First-principles data

r2SCAN+rVV10 predicts that a PbCuAsO4(111) slab (P-1, triclinic) has a surface formation energy of 0.49 J/m2.
DFT-r2SCAN predicts that an YZr4N4(310) slab (I4/m, tetragonal) has a surface formation energy of 1.46 J/m2.
DFT-r2SCAN gives a Hf3FeN(001) slab (Cmcm, orthorhombic) a surface formation energy of 2.20 J/m2.
DFT-PBEsol gives a ScPd(221) slab (Pm-3m, cubic) a surface formation energy of 1.51 J/m2.
r2SCAN+rVV10 gives a Sc6Bi5Te(131) slab (C2/m, monoclinic) a surface formation energy of 0.63 J/m2.
r2SCAN+rVV10 predicts that a Cu2In2Te3S(30-1) slab (C2, monoclinic) has a surface formation energy of 0.53 J/m2.
DFT-r2SCAN gives the (100) surface of Ag16Zn8Si8Se31S (P1) a surface formation energy of 0.32 J/m2.
DFT-r2SCAN predicts that a Mg4Hg3Sn(001) slab (P4/mmm, tetragonal) has a surface formation energy of 0.58 J/m2.
DFT-r2SCAN predicts that a NbWB2(013) slab (Amm2, orthorhombic) has a surface formation energy of 3.05 J/m2.
DFT-r2SCAN gives an YMgZn(21-31) slab (P-62m, hexagonal) a surface formation energy of 1.22 J/m2.
DFT-r2SCAN gives a Ge7Si(210) slab (P-43m, cubic) a surface formation energy of 1.21 J/m2.
DFT-r2SCAN gives a La5Al9(0001) slab (R-3m, rhombohedral) a surface formation energy of 0.92 J/m2.
DFT-r2SCAN gives a NiSi16N31(13-41) slab (R3, rhombohedral) a surface formation energy of 1.93 J/m2.
DFT (LDA) gives an Ir3Si2(01-11) slab (P-3m1, trigonal) a surface formation energy of 2.43 J/m2.
DFT-r2SCAN predicts that a BiScS3(01-12) slab (R3c, rhombohedral) has a surface formation energy of 0.39 J/m2.
RPBE gives a Pd5AgSn3(0001) slab (P6_3/mcm, hexagonal) a surface formation energy of 0.71 J/m2.
DFT-r2SCAN predicts that an Ag2HgGeTe2S2(101) slab (C2, monoclinic) has a surface formation energy of 0.27 J/m2.
r2SCAN+U+rVV10 predicts that a CrP2O7(001) slab (P2_1, monoclinic) has a surface formation energy of 0.85 J/m2.
DFT-r2SCAN predicts that the (210) surface of HfNb4Sb4 (I4/m) has a surface formation energy of 1.05 J/m2.
r2SCAN+rVV10 gives the (0001) surface plane of SiTe (silicon monotelluride) (R3m, rhombohedral) a surface formation energy of 0.36 J/m2.
DFT-r2SCAN predicts that an A15 V3Ge(111) slab (Pm-3n, cubic) has a surface formation energy of 2.36 J/m2.
DFT-r2SCAN gives a Co2Al9(102) slab (P2_1/c, monoclinic) (ISPIN = 1) a surface formation energy of 1.54 J/m2.
DFT-r2SCAN gives a Ti2MoGe6(131) slab (C222, orthorhombic) a surface formation energy of 1.35 J/m2.
DFT-r2SCAN gives the (111) surface plane of SrBiO2(NO3) (Cm, monoclinic) a surface formation energy of 0.51 J/m2.